Calculated properties

[r²SCAN] a-InZnO (In:Zn = 2:1), O atom (bonded to 3 In and 1 Zn; to 2 In and 1 Zn without the defect; 3.54 Å from the defect) at interstitial H (charge +1; as a hydroxyl; nearest metals Zn at 2.3 Å, Zn at 2.4 Å, In at 2.7 Å, Zn at 2.9 Å and In at 2.9 Å) (remark: not checked against measurements; a learned potential made the glass; without the cell's charged background, about 0.2 eV higher per unit of positive charge; with the core hole its sign may differ): initial-state chemical shift of the O 1s binding energy from its mean in the defect-free film = 0.50 eV, O 1s BE shift (initial state only, same atom, defective minus pristine) = -0.10 eV
[r²SCAN] a-InGaO (In:Ga = 1:1), O atom (bonded to 2 In and 2 Ga; to 1 In and 2 Ga without the defect; 3.43 Å from the defect) at interstitial H (charge -1; as a hydroxyl; nearest metals Ga at 2.3 Å, Ga at 2.6 Å, In at 2.6 Å, In at 2.9 Å and Ga at 3.1 Å) (remark: not checked against measurements; a learned potential made the glass; metals trap two of the electrons, and in HSE06 such forms are almost never as stable as charge +1; includes a lasting rearrangement of the glass; without the cell's charged background, about 0.2 eV higher per unit of positive charge; with the core hole its sign may differ): initial-state chemical shift of the O 1s binding energy from its mean in the defect-free film = 0.68 eV, O 1s BE shift (initial state only, same atom, defective minus pristine) = 0.03 eV